Computed values

Formula, Space group, Case, Functional, Result
ThTe₂ (thorium ditelluride), Pnma, "gap: G0W0, wavelength: 1064, thickness: 500", "r2SCAN+rVV10 with independent particles and G0W0's gap, at long wavelengths", long-wave refractive index by independent particles 3.50; long-wave birefringence by independent particles 0.041
Al₄Ba₃Si, P6₃mc, -, r2SCAN, volume 28.1 Å³ per atom
ZnSeO4, I-4, -, r2SCAN, computed least direct gap 4.40 eV
RuZrTe, F4̄3m, element: Te, "PBEsol, harmonic", "lowest optical phonon at Γ (negative if imaginary) by PBEsol 184 cm⁻¹; highest phonon at Γ without the LO shift by PBEsol 215 cm⁻¹; lowest phonon among the waves that double the cell (negative if imaginary) by PBEsol 107 cm⁻¹; most imaginary phonon (negative, or 0 if there is none) by PBEsol 0 cm⁻¹; top of the phonon spectrum by PBEsol 269 cm⁻¹; mean phonon frequency by PBEsol 170 cm⁻¹"
CrTlF₄, P4/mmm, -, r2SCAN, "holes' distance to the next band at their edge 0.13 eV; electrons' least distance to the next band, among the states near their edge 0.90 eV; holes' least distance to the next band, among the states near their edge 0.00 eV"
Ti₄La₄SrO₁₅, P3c1, -, r2SCAN, net moment 0.00 μB per atom
K₂HfF₆ (potassium hexafluorohafnate), P3̄, -, HSE06, computed least direct gap 9.60 eV
Li2MgGa3, I41/amd, -, r2SCAN, energy of formation -0.18 eV per atom
CuRhLi₂, R3̄m, -, r2SCAN, computed band gap 0.00 eV
Hg₄SrK₄C₂₄, P6/mmm, -, PBEsol, volume 16.1 Å³ per atom
NaAsF6, R-3, -, HSE06, volume 15.5 Å³ per atom
SnMgNa₂S₄, I4̄, -, DD-r2SCANH with spin-orbit coupling, excess of the least direct gap over the band gap by DD-r2SCANH 0.00 eV
PdSi₂As₂, P2₁/c, -, PBEsol, net moment 0.00 μB per atom
YScO₃ (yttrium scandate), R3c, -, "r2SCAN, of the electrons alone, at long wavelengths", refractive index 2.043; birefringence 0.062
TaLa₃Sb₅, P6₃/mcm, -, r2SCAN+rVV10, density 8.07 g/cm³; energy above competing phases 33 meV/atom; cohesive energy 4.94 eV/atom; states at Fermi level 0.28 per eV per atom
HgTeO3, P21, -, r2SCAN+rVV10, "lowest optical vibration at Γ 30 cm⁻¹; highest vibration at Γ, with the longitudinal shift 782 cm⁻¹; least principal static permittivity 14.53"